DFT results

alpha-Al2O3, P_{Al}, total spin moment of 1 μB in the +1 charge state and 0 μB in the 0 charge state
functional: DFT-r2SCAN
remark: one charge is never the lowest (negative U); such barriers missed their lab check, and real ones can be far lower
classical capture barrier from the configuration-coordinate curves (electron capture at charge +1): 0.41 eV
Marcus capture barrier (electron capture at charge +1): 0.44 eV
classical capture barrier from the configuration-coordinate curves (hole capture at charge 0): 0.90 eV
Marcus capture barrier (hole capture at charge 0): 0.56 eV